First-principles data

Formula & Symmetry & System & Theory & Remark & Result \\
\hline
EtOH adsorbed on bare C54-TiSi2(001) & - & coverage 0.64 × 10¹⁴ cm⁻², molecular state & rev-vdW-DF2 & not checked against measurements; the thin slab distorts; the surface is metastable, as it has a lower form & electronic adsorption energy ΔE$_{ads}$, exothermic negative -1.15 eV \\
Si(110) surface with all other sites capped by H & - & band of the Si-Si stretch of SiH3 bonded to Si (mixed with the motion of the slab's own bonds; Si-Si stretch of SiH2 bonded to two Si; one mode per cell) at the reacting site after the step Si2H6(g) → Si2H5* + H* (at two bonded surface atoms (bare Si and bare Si)), slab model with a cell area of 1.3 nm² & r2SCAN+rVV10 & not checked against measurements; this method's intensities are noisy on Si and Ge, and weak ones by twofold or more; the product may have lower forms; less sure, as it couples to atoms that were held & infrared intensity I$_⊥$ (per cell, field perpendicular to the surface plane) 0.1 km/mol \\
sinoite (disilicon dinitride oxide) & - & Al$_{Si}$, total spin moment of 1 μB in the 0 charge state and 0 μB in the -1 charge state & DD-r2SCAN & such values missed their lab check & lattice relaxation energy in charge state 0, starting from the relaxed structure of charge state -1 1.01 eV; Huang–Rhys factor S for relaxation in charge state 0 from the geometry of charge state -1 14; effective mode energy in charge state 0, one-dimensional 0/-1 configuration coordinate 62 meV; lattice relaxation energy in charge state -1, starting from the relaxed structure of charge state 0 1.22 eV; Huang–Rhys factor S for relaxation in charge state -1 from the geometry of charge state 0 16; effective mode energy in charge state -1, one-dimensional 0/-1 configuration coordinate 71 meV \\
ReCl⁺ formation from gas-phase ReCl$_2$ (e⁻ + ReCl$_2$ → ReCl⁺ + Cl + 2e⁻) & - & - & r2SCAN-D4//ωB97X-D3(BJ) & not checked against measurements & thermodynamic energy threshold E$_{thr}$ at 0 K 12.43 eV \\
isolated system of one neutral sodium atom and one neutral strontium atom & - & energetically lowest electronic state obtained & scalar-relativistic r2SCAN & - & HOMO energy at 1.1 Å -2.64 eV; HOMO energy at 1.2 Å -2.26 eV; HOMO energy at 1.3 Å -2.02 eV; HOMO energy at 1.4 Å -2.37 eV; HOMO energy at 1.5 Å -2.36 eV; HOMO energy at 1.6 Å -2.39 eV \\
the gas-phase dissociative electron attachment e⁻ + GeCl4 → GeCl3⁻ + Cl & - & - & ωB97M-V//ωB97X-D3(BJ) & not checked against measurements & thermodynamic energy threshold E$_{thr}$ at 0 K -0.10 eV \\
gas-phase dissociative ionization e⁻ + ZrCl3(OEt) → ZrCl2(OEt) + Cl⁺ + 2 e⁻ & - & - & ωB97M-V//ωB97X-D3(BJ) & not checked against measurements & thermodynamic energy threshold E$_{thr}$ at 0 K 17.97 eV \\
a-InGaZnO (In:Ga:Zn = 3:2:1) & - & O atom (bonded to 2 In, 1 Ga and 1 Zn; 2.60 Å from the defect) at an O vacancy holding one H (charge -1; as H on metal; the missing O was bonded to 3 In and 1 Ga; nearest metals Ga at 1.6 Å, In at 1.7 Å, In at 2.3 Å, In at 2.5 Å and Ga at 3.7 Å) & LAK on r2SCAN geometries & such values missed their lab check; a learned potential made the glass; it may ionize in a larger cell; metals trap two of the electrons, and in HSE06 such forms are almost never as stable as charge +1 & ¹⁷O QCC (C_Q) -3.34 MHz \\
bare Rh(111) & - & C atom (bonded to 3 H and N; one of 6 alike) of intact adsorbed HfCp(NMe2)3, coverage 1.01 per nm² & r2SCAN+rVV10 & - & shortest C–H bond 1.09 angstrom; distance from C to its farthest bonded H neighbor 1.11 angstrom; d_C-N 1.46 angstrom; height relative to the topmost heavy atom of the surface before adsorption 2.7 angstrom \\
Ru(0001) with 4.0×10¹⁴ F/cm² on its terrace & - & etch step *RuF5 + *F → RuF6(g) (the Ru is an adatom, and takes F from the terrace), in-plane supercell area: 1.01 nm2 & r2SCAN+rVV10 & not checked against measurements & energy of reaction forming the adsorbed product, lowest-energy structure found 1.25 eV \\
quartz (silicon dioxide) & P3$_2$21, trigonal & As$_{Si}$-V$_{O}$, M$_{tot}$ = 1 μ_B at q = +2, M$_{tot}$ = 0 μ_B at q = +1, metastable state at q = +1 & HSE06 hybrid DFT & it has rearranged away from the named sites; an unsure charge correction; such values missed their lab check & lattice relaxation energy in charge state +2, starting from the relaxed structure of charge state +1 1.17 eV; Huang–Rhys factor S for relaxation in charge state +2 from the geometry of charge state +1 29; effective mode energy in charge state +2, one-dimensional +2/+1 configuration coordinate 32 meV; lattice relaxation energy in charge state +1, starting from the relaxed structure of charge state +2 1.35 eV; Huang–Rhys factor S for relaxation in charge state +1 from the geometry of charge state +2 32; effective mode energy in charge state +1, one-dimensional +2/+1 configuration coordinate 35 meV \\
gas-phase reaction SiF4(CO) → SiF4 + CO & - & - & CCSD(T)//PBE0-D3(BJ) & not checked against measurements; a ligand is only loosely held & bond dissociation enthalpy (BDE) at 298 K 2.4 kJ mol⁻¹ \\
ZrO$_2$ (polar orthorhombic Pca2₁) doped with Sr on 3.12% of the cation sublattice and charge-balanced by vacancies on 1.56% of O sites & - & (111)-oriented film at -1% epitaxial strain, biaxial, one Zr$_{31}$SrO$_{63}$ special quasirandom structure, uniform switching through the t-phase & HSE06 on r2SCAN+rVV10 geometries & not checked against measurements & energy barrier to polarisation reversal, ΔE$_b$ 38.6 meV per formula unit \\
Ge–Ge oxidation by H$_2$O$_2$(aq) in the GeH$_2$(OH)-GeH$_3$ cluster model of Ge & - & 1 M etchant, +3 explicit H2O, multi-step oxidation & LC-ωPBE-D3(BJ)/SMD//B3LYP-D4 & this method missed its lab check; the change with temperature is unreliable; ωB97M-V's barriers for Ge and SiGe are far above those from measured etch rates & log₁₀(k$_{TST}$/s⁻¹) per bond (80 °C, [etchant] = 1 M) -13.9 \\
Pt (platinum) & Fm$\bar{3}$m, cubic & Pt vacancy at the coherent (111) twin boundary & r2SCAN meta-GGA & not checked against measurements & E$_{seg}$ at the site nearest the fault plane, negative for binding 0.083 eV; segregation energy at the lowest-energy site near the fault (negative = bound) -0.036 eV \\
AlN & P63mc & wurtzite structure, in hydrostatic tension & RPBE & not checked against measurements; the crystal gives way abruptly & σ$_{ideal}$ in hydrostatic tension (true stress, first peak) 32.0 GPa; average engineering linear strain at the stress maximum 13 % \\
O_Sc in Al$_3$Sc(111) (Al/Sc-terminated, site depth 4.9 Å) & - & relaxed O position: off-site & BEEF-vdW on rescaled rev-vdW-DF2 geometries & the same calculation in rev-vdW-DF2 missed its lab check on pure metals & substitution energy of O for Sc (O referenced to gas-phase H$_2$O minus H$_2$, Sc to solid Sc) 1.92 eV \\
CH3NCH2 adsorbed on Ni/Si-terminated NiSi(010) (axes b < a < c) & - & - & r2SCAN+rVV10//rev-vdW-DF2 & the same calculation in rev-vdW-DF2 missed its lab check & adsorbate binding energy (negative = attractive) -2.83 eV; formation energy taking CH$_4$(g), NH$_3$(g) and H$_2$(g) as reference states 0.66 eV \\
Ga$_2$O$_3$ (gallia) & C2/m, monoclinic & β-Ga2O3-type structure, b < c < a, β = 104°, equibiaxial tensile strain in the (010) plane, relaxed along the plane normal & r2SCAN meta-GGA & past the first instability in r2SCAN & change in volume when biaxially strained by 8% 12.7 %; change in volume when biaxially strained by 8.5% 13.6 %; change in volume when biaxially strained by 9% 14.5 %; change in volume when biaxially strained by 10% 16.4 %; change in volume when biaxially strained by 11% 18.5 %; change in volume when biaxially strained by 12% 20.7 % \\
w-Al$_{0.67}$Sc$_{0.33}$N:La with La at 16.7% of cation sites & - & stress-free, single Al$_{24}$Sc$_{16}$La$_8$N$_{48}$ special quasirandom structure, collective polarization reversal through the hexagonal-BN-like intermediate & r2SCAN+rVV10 & - & average anion displacement relative to the cations 1.042 angstrom; path-averaged effective charge of an anion -3.00 e \\
bare Cu(111) & - & thiophene adsorbed, 0.88 nm² cell & r2SCAN+rVV10 & - & molecular E$_{ads}$, negative for exothermic adsorption -0.84 eV \\
clean Ag(111) single-crystal surface & - & ordered monolayer of the thiol C11H24S (R-SH → RS* + ½ H2, R = undecyl), 4.63 molecules/nm², 1 per cell & rev-vdW-DF2 & this kind of calculation missed its lab check; without the metal adatoms that real thiolates bind; such changes were mostly too negative & work-function modification Δϕ due to the coating -0.62 eV \\
wurtzite AlN with Ge on 18.8% of the cation sites and compensating vacancies on 6.25% of the cation sites & - & stress-free, one quasi-random Al36Ge9N48 cell & GGA-PBEsol & the same calculation in r2SCAN+rVV10 missed its lab check & high-frequency dielectric constant perpendicular to the c axis 4.79; ε$_∞$,∥ 4.98 \\
N on O's site in amorphous In-Zn oxide (In:Zn = 1:1) & - & at an O site originally bonded to Zn at 1.96 Å, In at 2.09 Å, In at 2.14 Å, Zn at 2.22 Å, Fermi level at the conduction band minimum, against ½N2 and ½O2 & DD-PBE0 & a learned potential made the glass; not checked against measurements, and a related check on crystals missed; one site in one model; includes a lasting rearrangement of the glass & formation energy in charge state +1 5.14 eV \\